First-principles data

When the (100) tetragonal InPt₂Ti₂ surface [P4/mbm] (7.4 Å thin film) is calculated with PBEsol, the computed band gap is 0.0 eV.